Calculated properties

nickel rhodite [I4₁md] / r2SCAN+U / calculated band gap 1.13 eV